Simulation summary

Q: What does GGA-PBE give for Ti3MoC2Se2 (space group P2_1/m, No. 11)?
A: The total magnetic moment per atom is 0.00 Bohr magnetons per atom.